First-principles data

At the PBE0-D3(BJ)//ωB97X-D3(BJ) level, Sc(OAc)3 → Sc(OAc)2 + OAc (gas phase) (remark: not checked against measurements) shows a bond dissociation energy at 0 K of 5.52 eV.